DFT results

PBEsol gives Ti8In(100) (I4/mmm) (film 4.4 angstroms in thickness) an E_vac − E_F of 3.59 eV. LDA predicts that substitutional As on the Sn site (As_Sn) (next to 1 Ge, 1 Si and 2 Sn) in SnGe2Si4 (P1) (site fraction 1/4) has an average DOS within approximately ±0.4 eV of the Fermi level of 0.186 states/eV per atom. r2SCAN gives hexagonal LiO a CBM effective mass of 0.93 m_e. mBEEF predicts that CdAs2 (Pna2_1) (remark: doubtful: it includes the strain energy of another functional's geometry) has a formation energy from the elements of -0.17 eV/atom. Measurements on CdAs2 (I4122) find a formation enthalpy of -4.2 kcal/mol (298 K).